a single Ir adatom at a B step (with a triangular microfacet), with Ta in every second site of its edge, of Ir(111) by transition-state theory on r2SCAN+rVV10 (remark: this method missed its lab check on barriers; the program warned about an electronic state; the added element's arrangement is assumed; the prefactor is assumed, and may be tenfold off) → kex,down per path (T = 25 °C) 110000 s⁻¹